Calculated properties

Compound; Symmetry; Case; Theory; Remark; Result
Cu2LiAsS4; I-42m; -; DFT-r2SCAN; -; largest eigenvalue of κ_lat (r2SCAN, phonon BTE, T = 300 K) 4.98 W/m·K
GaPdY; Pnma; -; r2SCAN+rVV10; -; net magnetization 0.00 μB per atom
chalcopyrite SnBeAs2; -; temperature: 300, mass of: Be, mass: 65.4; Boltzmann equation in r2SCAN, with Be's mass set to 65.4; -; "wave-like tunneling fraction of the lattice thermal conductivity at 300 K from the Boltzmann transport equation in r2SCAN with the mass of one element altered 1.13 %; 4-phonon to total scattering rate ratio τ_4ph⁻¹/τ_tot⁻¹ for heat-carrying modes with one element's mass rescaled (phonon BTE, r2SCAN, 300 K) 7.2 %; mean free path Λ50 at which the normalized cumulative κ_lat reaches 0.5 (r²SCAN BTE, one element's mass modified, T = 300 K) 165.8 nm; κph,a (300 K, r2SCAN BTE, modified mass for one atomic species) 20.66 W/m·K; b-axis lattice thermal conductivity at 300 K (BTE, r2SCAN) with the atomic mass of one element changed 20.66 W/m·K; c-axis lattice thermal conductivity at 300 K from the Boltzmann transport equation in r2SCAN with the atomic mass of one element altered 19.44 W/m·K"
TmPm3; P63/mmc; -; DFT-r2SCAN; -; compression modulus 36 GPa
CdMoN2; P63mc; -; r2SCANh; -; volume per atom 11.8 Å³/atom
TaMgNdCaO6(010) surface; Pc; -; DFT-r2SCAN; 4f levels left out; E_vac − E_VBM 6.17 eV
PrCoGe3; I4mm; -; DFT-r2SCAN; -; "volumetric mass density 7.58 g/cc; energy above the convex hull of competing phases -18 meV/atom; Fermi-level density of states 0.34 per eV per atom"
Si2Se(010) surface; Cmcm; -; DFT-r2SCAN; -; E_vac − E_VBM 4.92 eV
GeSb3Se6(01-18) surface; R3; -; r2SCAN+rVV10; -; γ_surf 0.25 J m⁻²
Fe4VTi5; P4/mmm; -; r2SCAN+DMFT at 600 K with a fixed double counting; -; resistivity change with the assumed scattering rate scaled by 0.1 84 %
AlGaMgS4; Pnma; -; DFT-r2SCAN; -; net magnetization 0.00 μB per atom
Ni6Ge2B; P-62m; -; DFT-r2SCAN; -; "elastic shear modulus 75 GPa; modulus of elasticity in tension 201 GPa"